With HSE06, we obtain for InGaS3 in P61 (+2% biaxial strain in the (0001) plane) a mean atomic volume of 25 A^3/atom.